Calculated properties

Within DFT (PBE), rhombohedral NaBiSeTe (R3m, No. 160) is found to have a calculated smallest direct gap of 1.331 eV.